As2 Mg1 Si1 (Pna2$_1$) by TPSS → CBM effective mass 0.39 m_0
CdZnS2 (P3m1), +1% uniaxial strain along [11-20] by PW91 → CBM effective mass 0.15 m_0
Cd2 S1 Se1 (Pmn2$_1$) by revPBE → CBM effective mass 0.10 m_0
Bi3 Ge1 Sb1 Te7 (P3m1) by rev-vdW-DF2 → CBM effective mass 0.12 m_0
SnCdO2 (P4mm), on the lattice of SnZnO2 by vdW-DF (remark: doubtful) → CBM effective mass 0.42 m_0
Mg1 O6 Sn5 (Cm), +2.4% strain along the [010] axis, no transverse cell relaxation by r2SCAN meta-GGA (remark: doubtful) → CBM effective mass 0.41 m_0
Cd1 Mg1 O4 Zn2 (Amm2), +0.75% uniaxial strain parallel to [010] by GGA-PBE → CBM effective mass 0.18 m_0
cubic Na$_2$MoO$_4$, -1% uniaxial strain parallel to [001] by GGA-PBEsol (remark: doubtful) → CBM effective mass 4.60 m_0
Al1 Ga1 In2 N8 Sc4 (Cm), +4.5% strain along the [010] axis, no transverse cell relaxation by GGA-PBEsol → CBM effective mass 0.45 m_0
Cd1 Mg1 S2 (R3m), (0001)-plane biaxial strain: +2%, cell clamped out of plane by GGA-PBEsol → CBM effective mass 0.18 m_0
C1 O4 Si1 (P2$_1$) by GGA-PBE → CBM effective mass 0.60 m_0
Mg1 Te3 Zn2 (Imm2), +3% equibiaxial strain in (001) by r2SCAN meta-GGA → CBM effective mass 0.14 m_0